ωB97M(2)//PBE0-D3(BJ) gives the gas-phase reaction CF2CCHC(CF2)OH → CF2CCHC(CF2)O + H a ΔH_rxn at 298 K of 339.5 kJ/mol. harmonic transition-state theory on optB88-vdW//rev-vdW-DF2 gives the fragmentation of adsorbed Ta(CH2)(CH3)2Cl2 into Ta(CH3)2Cl2 and CH2 adspecies on Al-terminated Al3Ta(110) (remark: the same calculation in rev-vdW-DF2 missed its lab check on barriers) a log10 of the forward rate constant in s⁻¹ at 200 °C of 7.7, a log10 of the forward rate constant in s⁻¹ at 300 °C of 8.5, a log10 of the forward rate constant in s⁻¹ at 400 °C of 9.0 and a common logarithm of the rate constant of the back reaction in s⁻¹ per site, at 300 °C and unit coverages of 3.8.